formula & symmetry & functional & remark & ΔH$_f$ [eV/atom] \\
\hline
CrNiIrPt & Pmmm, orthorhombic & r2SCAN+rVV10 & - & -0.17 \\
ordered Mg$_{0.5}$Zn$_{0.5}$Ga$_2$O$_4$ & R3m, rhombohedral & r2SCAN+D3(BJ)-ATM & - & -2.21 \\
Ti$_4$NiAl & I422, tetragonal & r2SCAN+rVV10 & - & -0.18 \\
Ag$_2$PS$_4$ & I$\bar{4}$2m, tetragonal & HSE06 & doubtful: it includes the strain energy of another functional's geometry & -0.15 \\
VPt2S6 & C2/m & rVV10 & - & -0.56 \\
ordered Zr$_{0.5}$Ti$_{0.5}$Ni$_3$ & Cmmm, orthorhombic & r2SCAN+rVV10 & - & -0.37 \\
Sn$_2$Hg$_2$ZnS$_5$ & R3m, rhombohedral & PET-MAD-S 1.6 (machine-learned potential) & - & -0.33 \\
Rb2Sn2PSb & P3m1 & HSE06 & - & -0.33 \\
Co$_6$Zn$_3$SiGe$_2$ & Cmmm, orthorhombic & MS2 & doubtful: it includes the strain energy of another functional's geometry & -0.20 \\
Cd$_2$MnS$_3$ & P6$_3$mc, hexagonal & PBEsol & not the ground state & -0.56 \\
Mg$_2$Y$_3$Lu & P4/mmm, tetragonal & r2SCAN+rVV10 & doubtful: it includes the strain energy of another functional's geometry & -0.06 \\
ZnBe$_4$S$_2$Se$_3$ & Imm2, orthorhombic & PBEsol & - & -0.86 \\
Pt2Cu2Al & I4/mmm & PBEsol & - & -0.53 \\
PrSeF & P4/nmm, tetragonal & SevenNet-l3i5 (machine-learned potential) & - & -2.91 \\
ordered AgAuSe$_{0.25}$S$_{0.75}$ & Cm, monoclinic & PBEsol & - & 0.00 \\
Hf2SSe2Te & P3m1 & r2SCAN & doubtful: it includes the strain energy of another functional's geometry & -1.46 \\
AgCuHgSnTe$_4$ & I$\bar{4}$, tetragonal & LDA & - & -0.10 \\
SrGa2O4 & P21 & SevenNet-0+D3(BJ) (machine-learned potential) & - & -2.33 \\
ordered In$_{0.5}$Ga$_{0.5}$AlO$_3$ & R3m, rhombohedral & PBEsol & - & -2.32 \\
Ca2SnGeSe4 & P2/m & PBEsol & - & -1.13 \\
Ba$_2$SrV$_2$O$_8$ & R$\bar{3}$m, rhombohedral & r2SCAN+D3(BJ) & - & -3.15 \\
TiCuZn & P4mm, tetragonal & PBEsol & - & -0.11 \\
Rh2LiSi2 & P4/mbm & HSE06 & - & -0.93 \\
TiHfS4 & P-6m2 & r2SCAN+D3(BJ) & - & -1.51 \\